At the transition-state theory on RPBE with r2SCAN+rVV10's prefactor level, a lone tungsten adatom on a pseudomorphic Nb monolayer film on Ta(110) (remark: not checked against measurements; the added element's arrangement is assumed) shows an adatom hop rate per path along the easy diffusion direction at 25 °C of 880 s⁻¹, an adatom hop rate per path along the easy diffusion direction at 100 °C of 64000 s⁻¹, an adatom hop rate per path along the easy diffusion direction at 250 °C of 8.4e+06 s⁻¹ and an adatom hop rate per path along the easy diffusion direction at 400 °C of 1.3e+08 s⁻¹.

According to transition-state theory on RPBE, a single ruthenium adatom on the (0001) surface of cobalt with quarter-monolayer nitrogen coverage (remark: not checked against measurements; the added element's arrangement is assumed; the prefactor is assumed, and may be tenfold off) has an adatom hop rate per path along the easy diffusion direction at 25 °C of 100 s⁻¹, an adatom hop rate per path along the easy diffusion direction at 100 °C of 19000 s⁻¹, an adatom hop rate per path along the easy diffusion direction at 250 °C of 7.8e+06 s⁻¹ and an adatom hop rate per path along the easy diffusion direction at 400 °C of 2.3e+08 s⁻¹.

At the transition-state theory on r2SCAN+rVV10 level, a single Rh adatom on Rh(111) with a quarter monolayer of Cl (remark: not checked against measurements; the program warned about an electronic state; the slab's magnetism may be an artefact; the added element's arrangement is assumed; the prefactor is assumed, and may be tenfold off) shows an adatom hop rate per path along the easy diffusion direction at 25 °C of 36000 s⁻¹, an adatom hop rate per path along the easy diffusion direction at 100 °C of 2.1e+06 s⁻¹, an adatom hop rate per path along the easy diffusion direction at 250 °C of 2.2e+08 s⁻¹ and an adatom hop rate per path along the easy diffusion direction at 400 °C of 3.2e+09 s⁻¹.

According to transition-state theory on PBEsol, a single Mo adatom on Ru(0001) with Ge in a quarter of its top layer (remark: not checked against measurements; the added element's arrangement is assumed) has an adatom hop rate per path along the easy diffusion direction at 25 °C of 150 s⁻¹, an adatom hop rate per path along the easy diffusion direction at 100 °C of 18000 s⁻¹, an adatom hop rate per path along the easy diffusion direction at 250 °C of 4.1e+06 s⁻¹ and an adatom hop rate per path along the easy diffusion direction at 400 °C of 8.3e+07 s⁻¹.